G-phase Ni16V6Si7, compare: elements / GGA-PBEsol / volume calculated with the PBEsol functional: 11.25 Å^3/atom / E_form at the PBEsol level: -0.522 eV atom⁻¹ / highest PBEsol on-site magnetic moment: 0.83 μ_B
Hf2O(AsO4)2 (space group C2/m) / HSE / calculated bandgap energy: 6.3 eV
SrBeSi (space group P63/mmc) / r2SCAN+rVV10 / mean atomic volume: 21 Å^3/atom
ScFeTe (space group F-43m, #216) / r²SCAN / highest magnetic moment on any atom: 1.71 μ_B / J_s: 0.20 T / magnitude of the spin polarization at the Fermi level: 100 % / energetic preference for ferromagnetism over the lowest-lying alternative ordering: 16 meV per magnetic atom
Al4SrO7 (space group P63/m, #176) / r²SCAN / bulk elastic modulus: 166 GPa
Cu6As (space group P63/m), (21-30) surface / r²SCAN / electron work function: 4.5 eV
AlIn2P3 (space group Imm2, #44) / derived from a search for surface states (r2SCAN) (remark: may differ on a face or cut of like energy) / surface-to-bulk band gap ratio (semilocal DFT): 89 %
CuNbSe2 (space group Pnnm) / r2SCAN+rVV10 / total magnetic moment per atom: 0.0 μB/atom
NbLi3S4(100) surface (space group I-43m, #217) / r2SCAN+rVV10 / valence band maximum below the vacuum level: 6.1 eV
Ga4TiSc(114) surface (space group I-4m2, #119) / r²SCAN / electron work function: 4.2 eV
KSbO3 (space group R-3, #148) / r2SCAN+rVV10 / elastic shear modulus: 38 GPa / tensile modulus: 99 GPa
scheelite-type TcTlO4(101) surface / r2SCAN+rVV10 / ionisation potential from a semi-local functional: 6.19 eV / semilocal electron affinity χ = E_vac − E_C: 3.99 eV